TPSSh gives HfZrMo₂O₁₀ (space group P1̄, triclinic) (remark: doubtful: it includes the strain energy of another functional's geometry) an energy of mixing from ZrMoO5 and HfMoO5 in the C2/c structure of -0.330 meV/atom.